Compound, Case, Functional, Remark, ΔE of dissociation at 0 K [eV]
the gas-phase dissociation PdF2⁺ → PdF + F⁺, -, ωB97M-V//ωB97X-D3(BJ), not checked against measurements; a ground state's spin is unsure, 8.73
the gas-phase dissociation SbH2(SiH3)⁺ → SbH2 + SiH3⁺, -, ωB97M-V//ωB97X-D3(BJ), not checked against measurements, 1.90
the gas-phase dissociation RhCp(chd)⁻ (rearranged) → Rh(chd) + Cp⁻, "chd: 1,3-cyclohexadiene", ωB97M-V//ωB97X-D3(BJ), not checked against measurements; the ion is at best metastable, 2.39
reaction AlBr3⁺(g) → AlBr2⁺(g) + Br(g), -, ωB97M-V//ωB97X-D3(BJ), not checked against measurements, 1.22
gas-phase elimination of an atomic fluorine anion from SiFI3⁻ to leave SiI3, -, ωB97M-V//ωB97X-D3(BJ), not checked against measurements, 4.46
unimolecular decomposition MoO⁻ → Mo⁻ + O in vacuum, -, ωB97M-V//ωB97X-D3(BJ), not checked against measurements; a ground state's spin is unsure, 5.73
the gas-phase dissociation SiH3⁻ → SiH2 + H⁻, -, ωB97M-V//ωB97X-D3(BJ), not checked against measurements, 3.50
gas-phase dissociation NHEt⁻ → CH2=NH + CH3⁻, parent molecule: ethylaminyl radical, ωB97M-V//ωB97X-D3(BJ), not checked against measurements, 1.38